Computed values

According to r2SCAN meta-GGA, the (011) surface of YRhO3 (space group Pnma) (remark: may be polar) has a surface energy of 2.11 J/m2. At the r2SCAN+U level, double perovskite NiMnIn$_{2}$O$_{6}$ shows a calculated band gap once filled with Li of 2.08 eV.